Simulation summary

compound & system & theory & remark & nuclear quadrupole coupling constant C_Q of ¹⁷O [MHz] \\
\hline
amorphous phase of InGaZnO$_4$ (3 K/ps quench) & O atom (bonded to 1 In and 3 Zn at 1.96 to 2.11 Å), pristine, quenched model 3 & r²SCAN with semicore states & such values missed their lab check; a learned potential made the glass & -2.82 \\